{"formula": "Cr₂ZrCN₂", "sg": "I4mm, #107", "case": "under biaxial strain of -1.2% in the (001) plane", "xc": "WC", "computed bandgap energy [eV]": 0.0}
{"formula": "zincblende aluminum phosphide", "case": "under biaxial strain of -1% in the (110) plane", "observed": "unstrained AlP (F-43m): smallest direct gap = 3.62 eV", "xc": "HSE06 hybrid DFT", "computed minimum direct energy gap [eV]": 4.262}